Computed values

Formula  System  Method  Remark  Free energy of the product complex with respect to the isolated reactants at 25 °C [kJ/mol]
hydrolytic Si–H bond scission in SiH2(SiH3)–H promoted by the acid H3O⁺ in aqueous solution (silicon cluster model)  3 further explicit waters, etchant at 1 mol/L, direct path with no adduct  r2SCAN-D4/SMD//B3LYP-D4  this method missed its lab check; a structure keeps a stray imaginary mode; probably too high, as the hydronium must stay beside the bond  -5.6
H3PO4-assisted aqueous hydrolysis of the Si-Si bond of SiHF-Si on a cage edge, in a ten-atom silicon cluster model capped with H mimicking a (100) face  3 further explicit waters, etchant at 1 mol/L, associative path  r2SCAN-D4/SMD//B3LYP-D4  this method missed its lab check  -47.1
NH3-assisted hydrolysis of the Si–N bond in the silicon nitride cluster model Si(NHSiH3)(NH2)2-NHSiH3 in aqueous solution  3 further explicit waters, etchant at 1 mol/L, associative path  PBE0-D3(BJ)/SMD//B3LYP-D4  this method missed its lab check  -23.5
Si nitride Si-N scission by H3PO4 (SiF3-NHSi(NH2)3 cluster, aqueous phase)  3 further explicit waters, etchant at 1 mol/L, associative path  ωB97M-V/SMD//B3LYP-D4  this method missed its lab check  -56.8
HF2⁻-mediated Y–O bond scission in the Y2O3 model cluster YF2(H2O)-OY(OH)2(H2O) in water  3 further explicit waters, etchant at 1 mol/L, a path on which the metal first binds the new group  ωB97M-V/SMD//B3LYP-D4  this method missed its lab check; includes the metal's uptake of water; the metal may hold too few waters; forms with a further bridge, which can be much lower, were left out  -121.6
HF attack on a Ge(OH)-OGeOH cluster representing GeO with Ge–O bond rupture in aqueous medium  3 further explicit waters, etchant at 1 mol/L, associative path  LC-ωPBE-D3(BJ)/SMD//B3LYP-D4  this method missed its lab check  -25.1
H3PO4-assisted hydrolysis of the Si-O bond in Si(OH)3-OB(OH)2 (a borosilicate glass cluster model) in aqueous solution  3 further explicit waters, etchant at 1 mol/L, associative path  PBE0-D3(BJ)/SMD//B3LYP-D4  this method missed its lab check  13.6
Hf-O bond scission in Hf(OSiH3)2(OH)-OSiH3 (Hf silicate cluster model) by H2O2 in water without O-O bond cleavage  3 further explicit waters, etchant at 1 mol/L, a path on which the metal first binds the new group  LC-ωPBE-D3(BJ)/SMD//B3LYP-D4  this method missed its lab check; includes the metal's uptake of water; the metal may hold too few waters; forms with a further bridge, which can be much lower, were left out  -19.1
HF attack on an In(OH)2(H2O)-NH2 cluster representing InN with In–N bond rupture in aqueous medium  3 further explicit waters, etchant at 1 mol/L, a path on which the metal first binds the new group  PBE0-D3(BJ)/SMD//B3LYP-D4  this method missed its lab check; includes the metal's uptake of water; the metal may hold too few waters  -3.6
the aqueous cleavage of the In-P bond of In(OH)2(H2O)-PH2 (a cluster model of InP) by HF  3 further explicit waters, etchant at 1 mol/L, a path on which the metal first binds the new group  ωB97M-V/SMD//B3LYP-D4  this method missed its lab check; includes the metal's uptake of water; the metal may hold too few waters  -4.8
wet-etch step in which F⁻(aq) cleaves the Si-Si bond of Si(OH)3-Si(SiH3)(GeH3)2 (cluster model of SiGe)  3 further explicit waters, etchant at 1 mol/L, associative path  ωB97M-V/C-PCM//B3LYP-D4  this method missed its lab check  -69.8
the aqueous cleavage of the Zr-O bond of Zr(OH)3-OZr(OH)3 (a cluster model of ZrO2) by F⁻  1 further explicit water, etchant at 1 mol/L, a path on which the metal first binds the new group  ωB97M-V/SMD//B3LYP-D4  this method missed its lab check; includes the metal's uptake of water; the metal may hold too few waters; with so few waters the separated reactants lie too high, so the etchant seems too reactive; forms with a further bridge, which can be much lower, were left out  -40.4
HF attack on a Zr(OH)3-OZr(OH)3 cluster representing ZrO2 with Zr–O bond rupture in aqueous medium  no further explicit waters, etchant at 1 mol/L, a path on which the metal first binds the new group  ωB97M-V/SMD//B3LYP-D4  this method missed its lab check; includes the metal's uptake of water; the metal may hold too few waters; forms with a further bridge, which can be much lower, were left out  -20.8
Ga–O cleavage of [Ga(OH)3-OSi(OH)3]⁻(aq) by HF2⁻(aq) (Ga silicate cluster model)  3 further explicit waters, etchant at 1 mol/L, a path on which the metal first binds the new group  PBE0-D3(BJ)/SMD//B3LYP-D4  this method missed its lab check; continuum solvation is poor at so high a charge; includes the metal's uptake of water; the metal may hold too few waters; forms with a further bridge, which can be much lower, were left out  4.0
breaking of the Ti-O bond in a cluster model of TiO2, Ti(OH)F2-OTi(OH)3, by HF with H3O⁺ participation in the aqueous phase  3 further explicit waters, etchant at 1 mol/L, its parts already together, a path on which the metal first binds the new group  PBE0-D3(BJ)/SMD//B3LYP-D4  this method missed its lab check; includes the metal's uptake of water; the metal may hold too few waters; forms with a further bridge, which can be much lower, were left out  -32.2
HCl attack on an InCl2(H2O)-AsH2 cluster representing InAs with In–As bond rupture in aqueous medium  3 further explicit waters, etchant at 1 mol/L, its parts already together, a path on which the metal first binds the new group  ωB97M-V/C-PCM//B3LYP-D4  this method missed its lab check; includes the metal's uptake of water; the metal may hold too few waters  -26.9